First-principles data

Calculations on an In atom (neighbours O at 2.05, 2.10, 2.13, 2.18 and 2.28 Å; nearest metal Zn at 3.01 Å; 4.69 Å from the defect) at an O vacancy (charge +1; the missing O was bonded to 3 In and 1 Zn; nearest metals Zn at 1.8 Å, In at 2.2 Å, In at 2.4 Å, In at 2.5 Å and Zn at 3.0 Å) in amorphous InGaZnO4 with r2SCAN (remark: not checked against measurements; a learned potential made the glass; this method's Ga and In couplings were 30 to 70% too small in two measured radicals; the isotropic part lacks core polarization; this form is never the stable one in HSE06) yield an isotropic hyperfine parameter a for In-115 of 67.5 MHz, a ¹¹⁵In hyperfine interaction along the principal axis of weakest coupling of 65.7 MHz, an A_mid(¹¹⁵In) (hyperfine principal value of intermediate magnitude) of 66.1 MHz and an A_max(¹¹⁵In) (hyperfine principal value of largest magnitude) of 70.7 MHz. Calculations on La on Ta's site in ferroelectric LiTaO3 (R3c) with r2SCAN with HSE06 band edges + a polaron self-interaction correction (remark: less sure for a partly filled d or f shell; the host's gap is unsure) yield a (2+/1-) transition level above the valence band of 1.35 eV, a (2+/1-) transition level below the conduction band of 4.08 eV, a (1-/2-) double acceptor level above the valence band of 1.54 eV and a (1-/2-) double acceptor level below the conduction band of 3.90 eV.